{"formula": "a free-standing (010) film of 5 cation layers cut from non-polar orthorhombic (Pbcn) ZrO2", "case": "indexed on a 5.0 × 5.6 × 5.2 Å cell, bare", "xc": "HSE06 on r2SCAN+rVV10 geometries", "remark": "not checked against measurements; the Pbcn crystal isn't quite a minimum; it may have no barrier to the lower form; only metastable", "surface energy (mean of both faces) [J/m2]": 2.4, "energy relative to the bulk monoclinic (P21/c) phase [meV per cation]": 902.8, "magnitude of the difference between its faces' vacuum levels [eV]": 0.03}
{"formula": "vacuum-separated Hf₀.₅Zr₀.₅O₂ (100) slab containing 6 cation planes and constructed from the antipolar orthorhombic structure (space group Pbca)", "case": "10.0 × 5.2 × 5.1 Å cell setting, Hf/Zr ordered in alternate layers, substitutional NH on 1 O site(s) per 27 Å² of each surface", "xc": "r2SCAN+rVV10", "remark": "not checked against measurements", "surface energy (mean of both faces, relative to the crystal and free NH3 and H2O at 0 K) [J/m2]": 2.9, "energy relative to the bulk monoclinic (P21/c) phase and free NH3 and H2O at 0 K [meV per cation]": 835.4, "energy of the crystal that it was cut from relative to the bulk monoclinic (P21/c) phase [meV per cation]": 21.6, "energy change from the bare film (per O replaced by NH, taking up NH3 and giving off H2O, negative if favorable) [eV]": 1.184}
{"formula": "a free-standing (001) film of 5 cation layers cut from tetragonal (P42/nmc) HfO2", "case": "indexed on a 3.6 × 3.6 × 5.2 Å cell, bare", "xc": "HSE06 on r2SCAN+rVV10 geometries", "remark": "not checked against measurements; it may have no barrier to the lower form; only metastable", "surface energy (mean of both faces) [J/m2]": 1.3, "energy relative to the bulk monoclinic (P21/c) phase [meV per cation]": 576.1, "magnitude of the difference between its faces' vacuum levels [eV]": 0.01}